DFT results

compound	case	method	remark	result
reaction cyclo[C(CH2CH3)CH2CH2CH2CH2]* → cyclo[C(CH2CH3)CH2CH2CH2CH]* + H* on Ni/Si-terminated NiSi(010) (axes b < a < c)	-	harmonic transition-state theory on optB88-vdW//rev-vdW-DF2	the same calculation in rev-vdW-DF2 missed its lab check on barriers	200 °C forward rate constant, log10(k/s⁻¹) 1.7; 300 °C forward rate constant, log10(k/s⁻¹) 3.7; 400 °C forward rate constant, log10(k/s⁻¹) 5.0; log10(k_rev/s⁻¹) at 300 °C, per site at unit coverages -1.6
HNEt2 adsorbed on hydroxylated anatase TiO2(001), with 4.7 terminal OH per nm²	molecularly adsorbed at 0.78 per nm²	rev-vdW-DF2//r²SCAN+rVV10	not checked against measurements; the real surface's reconstruction is left out; at best metastable, as a reacted form is lower in r2SCAN+rVV10	adsorbate binding energy Eb (more negative = stronger binding) -0.97 eV